DFT results

HSE06 hybrid DFT gives a (10-10) slab of SrBa₂S₃ in P-3m1 (7.6 Å thick film) an electron affinity χ of 2.3 eV.
HSE06+D3 gives a 2D form of ZrHfS₄ in C2/m (layer count 2) a calculated minimum direct energy gap of 1.959 eV.
r2SCAN meta-GGA gives the point defect C_{P} (site 1 of 5) in Ga₇InP₅As₃ in Pm (on 1 of 10 sublattice sites) an a-axis length of 6.774 Å, a cell parameter along the b axis of 3.895 Å, a lattice parameter c of 13.04 Å, a mean distance between the dopant and its 4 nearest neighbours of 2.062 Å and a change in average atomic volume of -2.933 %.
PET-OMat-S (machine-learned potential) gives the point defect Ti_{Sc} in Pt₂Hf₂Sc in P4/mbm (on 1 of 6 sublattice sites) a substitutional energy of 0.5 eV.